First-principles data

K2NiF4-type Ca2GeO4 (space group I4/mmm), N dopant on an O site, site 4c at 0 0.5 0 by r²SCAN with HSE06 band edges (remark: further charges may be stable) → emission width at 300 K (electron capture at charge 0) 0.72 eV
Rb2PbO3 (space group Pnma), Cr dopant on a Pb site by r²SCAN with HSE06 band edges (remark: further charges may be stable) → emission width at 300 K (hole capture at charge 0) 0.45 eV
HfSnS3 (space group Pnma), vacant S site, site 4c at 0.27 0.25 0.22 by r²SCAN+rVV10 with HSE06 band edges (remark: further charges may be stable) → emission width at 300 K (hole capture at charge 0) 0.30 eV
Pb2Ti3O8 (space group C2/m), Cr on Ti's site, site 4h at 0 0.26 0.5 by r²SCAN+rVV10 with HSE06 band edges → emission width at 300 K (electron capture at charge 0) 0.64 eV
Mg2NbN3 (space group C2/c), vacant N site, site 8f at 0.16 0.43 0.07 by r²SCAN with HSE06 band edges (remark: further charges may be stable) → emission width at 300 K (electron capture at charge +2) 0.47 eV
cristobalite-type BPO4 (space group I-4), C dopant on an O site by r²SCAN with HSE06 band edges → emission width at 300 K (hole capture at charge -1) 0.88 eV
Ba5Si2N6 (space group P2_12_12_1), N-on-Si antisite defect, site 4a at 0.19 0.38 0.15 by r²SCAN with HSE06 band edges → emission width at 300 K (electron capture at charge 0) 0.48 eV
Er2HfS5 (space group Pnma), Co dopant on a Hf site by r²SCAN with HSE06 band edges → emission width at 300 K (electron capture at charge 0) 0.33 eV